Simulation summary

r2SCAN+rVV10 predicts that La4Bi2O (P4/nmm) has a cell volume per atom of 29.7 Å³/atom. r2SCAN+rVV10 gives Si6O11(C4H10N2)(OH)2 (No. 15) a separation between the STH level and the top of the valence band of 2.61 eV and a STH binding energy of 1.283 eV. r2SCAN+rVV10 gives TaRuP (No. 62) a modulus of elasticity in shear of 131 GPa and a tensile modulus of 342 GPa. r2SCAN meta-GGA gives NiIr3O6 (No. 10) a total magnetic moment per atom of 0.16 μB/atom.